## Li2GaAlSi2 (No. 115)
HSE06 results
remark: without LO-TO splitting
highest phonon wavenumber at q = 0 (without LO–TO splitting): 411 1/cm